DFT (r2SCAN) gives the Re2 V1(116) surface (I4/mmm, tetragonal) a surface energy γ of 3.6 J m-2.

DFT (r2SCAN) gives Al1 O5 Sc1 Sr2 (Ima2, orthorhombic) a net magnetic moment μ of 0.0 μB per atom.

DFT (r2SCAN) gives N1 Ni2 Ta3 W1 (Fd-3m, cubic) a net magnetic moment μ of 0.0 μB per atom.

DFT (r2SCAN) gives the (100) surface of CeC (Fm-3m) (remark: on (100), next to C) an E_FS(H2 dissociation, adjacent fragments, r²SCAN) of -1.30 eV.

hybrid DFT (HSE06) predicts that Cu1 K1 Np1 S3 (Cmcm, orthorhombic) (remark: the magnetic order is undecided) has a highest magnetic moment on any atom of 2.96 Bohr magnetons, a magnetic polarization J of 0.24 T and an energy gain of the FM state over the most stable alternative spin configuration of 8 meV per magnetic atom.

DFT (r2SCAN) gives N2 O1 Sc3 (P63/mmc, hexagonal) a net magnetic moment μ of 0.0 μB per atom.

hybrid DFT (HSE06) predicts that wurtzite-derived zinc titanium nitride has a net magnetic moment μ of 0.0 μB per atom.

DD-RSH-CAM with spin-orbit coupling predicts that ordered Mg0.5Cd0.5Te (I-42d, tetragonal) has a calculated electronic band gap of 2.7 eV.